Task: estimate the RPBE result for diffusion of Mn along the fcc Rh Σ5 (310)[001] symmetric tilt GB (remark: the same calculation in r2SCAN missed its lab check).
Answer: segregation energy relative to the most stable site in bulk Rh (negative = favourable) -0.05 eV

Task: estimate the DD-PBE0 on HSE06 geometries result for the point defect Ru_Ti in rutile TiO2 (No. 136) (spin-1/2 center with charge +3, near-Cs symmetry).
Answer: summed spin population Σρ(O) 0.27 electrons, summed spin population Σρ(Ru) 0.68 electrons and summed spin population Σρ(Ti) 0.05 electrons

Q: What does RPBE//rev-vdW-DF2 give for the reaction cyclo[CH(SiI2)CHCHCHCH]* → (Cp)* + SiI2* on Si-terminated HfSi(210) (axes b < c < a) (remark: not checked against measurements)?
A: The surface reaction energy ΔE, each adsorbate in its own cell is -0.52 eV.

Q: What does r²SCAN with a full core hole give for an O atom (of a hydroxyl; neighbours Ga at 1.86 Å (which has 5 O), In at 2.24 Å (6 O); H at 0.996 Å; 1.0 Å from the defect) at interstitial H (charge +1; as a hydroxyl; nearest metals Ga at 2.4 Å, In at 2.6 Å, In at 2.8 Å, In at 2.9 Å and Zn at 3.2 Å) in amorphous In-Ga-Zn oxide (In:Ga:Zn = 10:1:1) (1 eV broadening, energy scale calibrated to ZnO's measured peak) (remark: not checked against measurements; a learned potential made the glass; includes a lasting rearrangement of the glass)?
A: The O K-edge XANES peak height (absolute cross section, peak 1 of 3) is 0.97 Mb, the X-ray absorption cross-section σ at the 2nd of 3 O K-edge peaks is 1.67 Mb and the photoabsorption cross-section σ at the 3rd of 3 O K-edge peaks is 0.34 Mb.

Q: What does PBEsol give for an isolated Pb adatom on Ir(111) (remark: the same calculation in r2SCAN+rVV10 missed its lab check on metal adatoms)?
A: The adatom binding energy relative to the free atom (negative = bound) is -4.654 eV.

Task: estimate the collision theory for hard spheres 5 Å across result for the abstraction Si(OCH3)4(g) + Cl(g) → Si(OCH2)(OCH3)3(g) + HCl(g) (remark: not checked against measurements; no saddle was found, and the real rate may be far lower).
Answer: upper bound on log10(k∞/cm³ molecule⁻¹ s⁻¹) at 100 °C -9.4, upper bound on log10(k∞/cm³ molecule⁻¹ s⁻¹) at 200 °C -9.3, upper bound on log10(k∞/cm³ molecule⁻¹ s⁻¹) at 300 °C -9.3 and upper bound on log10(k∞/cm³ molecule⁻¹ s⁻¹) at 400 °C -9.3

Task: estimate the HSE06 on r²SCAN geometries result for a Zn atom (bonded to 4 O at 1.90 to 2.03 Å) (the lower in coupling of 2 such) in non-crystalline In-Zn oxide of metal composition In:Zn = 1:3 (defect-free, melt-quenched sample 7) (remark: such values missed their lab check; a learned potential made the glass; the sign means little, as η is near 1).
Answer: ⁶⁷Zn quadrupole coupling constant (C_Q) -15.4 MHz

Q: What does r²SCAN+rVV10 give for the reaction O-H* + O-Sb(NMe2)2* → (O)2Sb(NMe2)* + HNMe2 (later ligand exchange; following O-H* + Sb(NMe2)3 → O-Sb(NMe2)2* + HNMe2; the grafted Sb is bonded to one O of the surface) on amorphous SiO2 surface bearing 4.1 OH groups per nm² (1.45 nm² slab cell) (remark: may be largely strain; one patch of a glass that a learned potential made)?
A: The r(Sb-O), bond formed, in the product geometry is 2.01 angstrom.